First-principles data

Within DSH, Cs2NaAsBr6 in Fm-3m is found to have a calculated largest energy gap near the Fermi level of 4.223 eV and a calculated ε(lowest unoccupied) − ε(highest occupied) of 4.223 eV.

Within HSE06+D3(BJ), an ultrathin sheet of ordered NiSe0.5S1.5 in P-3m1 (1-layer slab) is found to have a CBM depth below vacuum of 5.02 eV.

Within DFT (PBEsol), a (100) slab of ZrTiAg (roughly 9 Å in thickness, outermost Ag sites occupied by Cu) is found to have an average nearest-neighbour interatomic distance of 2.726 angstrom, a thickness d from the bottommost to the topmost atom of 7.442 angstrom and a distance from a substituted site to the nearest host atom in the film of 2.563 angstrom.

Fe3Co3Ga2 in Pmmm was studied in r2SCAN-L (remark: doubtful: it includes the strain energy of another functional's geometry), where its heat of formation equals -0.16 eV per atom.

Within optB88-vdW, a neutral vacant Ga site (Va(Ga)) (site 3 of 3) in Sc4PdGa3 in Pmm2 (32 atoms/cell) is found to have an electronic DOS in a window of about ±0.4 eV centered on the Fermi energy of 0.866 states/eV per atom.

Within r2SCAN-L, a Ti dopant on a Zr site (Ti(Zr)) in ZrPdSi in Pnma (1 in every 8 substituted) is found to have a substitution energy E_sub of 0.66 eV.

A (10-10) slab of KCoCl3 (ca. 12 Å thick, in the ordered crystal's own setting, outermost K sites occupied by Cs) was studied in DFT (PBEsol), where its net magnetization equals 0.60 Bohr magnetons per atom.

The (10-10) surface of LaCuGa in P-62m (6.1 Å film) was studied in BEEF-vdW, where its electronic DOS in a window of about ±0.2 eV centered on the Fermi energy equals 0.890 states/eV per atom.

Within DFT-LDA, an ultrathin sheet of Cr3CoTe8 in C2/m (1-layer slab) (remark: doubtful) is found to have an E_vac − E_F of 5.14 eV.

A Ru dopant on a Co site (Ru(Co)) in TaCoAl5 in P4/mmm (1 in every 4 substituted) was studied in PET-OMat-S (machine-learned potential), where its substitution energy E_sub equals -0.11 eV.

Within DFT (PBEsol), the (001) surface of Cs2IrOCl5 in Cmcm (8.6 Å film) is found to have an E_surf of 0.08 J m⁻².

The (11-20) surface of VGaO2 in R-3m (8.3 Å film) was studied in hybrid DFT (HSE06), where its calculated E_g equals 0.00 eV.

Au2HgO4 in I4_1/a was studied in DFT (r2SCAN), where its electron effective mass m* equals 0.34 m_e.

The (001) facet of Ti3Cu2O in P4_132 (slab thickness = 8.3 Å) was studied in hybrid DFT (HSE06) (remark: doubtful: it includes the strain energy of another functional's geometry), where its E_surf equals 2.05 J m⁻².

Within DFT (r2SCAN), the (110) surface of Cu2HfSe2Te in C2/m (7.7 Å film) is found to have a valence band maximum below the vacuum level of 5.44 eV.

Within DFT (PBEsol), the (100) facet of TiIn3 in I4/mmm (slab thickness = 6.2 Å) is found to have an E_surf of 1.14 J m⁻².

ScTa4Fe5 in P4/mmm was studied in hybrid DFT (HSE06), where its net magnetization equals 0.32 Bohr magnetons per atom.

An As dopant on a Te site (As(Te)) in CdZn3S2Te2 in P-4m2 (1 in every 8 substituted) was studied in hybrid DFT (HSE06), where its calculated largest energy gap near the Fermi level equals 1.412 eV and its calculated ε(lowest unoccupied) − ε(highest occupied) equals 0.000 eV.

HfCoAl in P-62m was studied in DFT (r2SCAN), where its heat of formation equals -0.51 eV per atom.

Within r2SCAN+rVV10, a neutral vacant Fe site (Va(Fe)) (14-fold site) in Fe6BSi2 in P31m (27 atoms/cell) is found to have an electronic DOS in a window of about ±0.4 eV centered on the Fermi energy of 0.456 states/eV per atom, a spin polarisation near the Fermi level of -54.48 %, a total spin magnetic moment of the cell of 37.87 Bohr magnetons and a max. atomic spin moment m_s of 2.515 Bohr magnetons.

Within hybrid DFT (HSE06), a W dopant on a Re site (W(Re)) in LiBa2ReN4 in P2_1/m (1 in every 4 substituted) is found to have a calculated largest energy gap near the Fermi level of 1.518 eV, a calculated ε(lowest unoccupied) − ε(highest occupied) of 1.235 eV, a total spin magnetic moment of the cell of 1 Bohr magnetons and a max. atomic spin moment m_s of 0.550 Bohr magnetons.

The (11-20) facet of CaPtGa in P-6m2 (slab thickness = 6.4 Å) was studied in r2SCAN+SOC, where its calculated E_g equals 0.00 eV.

Within DFT (r2SCAN), the (11-20) surface of MgY2CoO6 in R-3 (5.4 Å film) is found to have a net magnetization of 0.30 Bohr magnetons per atom.

Sc5SiSeS4 in C2/m was studied in OFR2, where its electronic DOS in a window of about ±0.4 eV centered on the Fermi energy equals 0.224 states/eV per atom.